Computed values

SnCdSbP in Cc, no. 9, n-type carriers by HSE06 + SOC => peak relaxation-time-normalized power factor at 600 K with S at least 100 μV K⁻¹ in absolute value 2.4 ×10¹⁰ W/(m K² s)